Simulation summary

| crystal | space group | experiment | functional | E_form [eV/atom] |
|---|---|---|---|---|
| Mg₃WP₄ | #2 | - | r2SCAN+rVV10 | -0.5 |
| SrTiNb₂N₅ | #11 | - | r²SCAN | -1.4 |
| CrWF₇ | #15 | - | r2SCAN+U+rVV10 | -2.8 |
| PtAgC | #147 | - | r²SCAN | 0.0 |
| Ge2Bi5 | C2/m | - | r2SCAN+rVV10 | 0.1 |
| ZnCo₂HfO₆ | #4 | - | r2SCAN+U | -2.1 |
| SrCuMn₂O₅ | #62 | - | r2SCAN+U | -2.0 |
| Ni₃InP₅ | #10 | - | r2SCAN+rVV10 | -0.3 |
| AuSbTe₃ | #164 | - | r2SCAN+rVV10 | -0.1 |
| Ga₂TaTe₅ | #38 | - | r2SCAN+rVV10 | -0.2 |
| Tm₂GeTe₄ | #91 | - | r2SCAN+rVV10 | -1.1 |
| AlVO(BO₃) | #14 | - | r2SCAN+U | -2.8 |
| WO2 | Pbcn | WO2 (P21/c): formation enthalpy -560.3 kJ/mol, or -1.936 eV/atom (298 K) | r2SCAN+U | -2.0 |
| YNb₃C₃ | #136 | - | r²SCAN | -0.7 |
| Sc2MoO5 | C2/m | - | r²SCAN | -3.2 |
| GeV₃OS₄ | #2 | - | r2SCAN+rVV10 | -1.3 |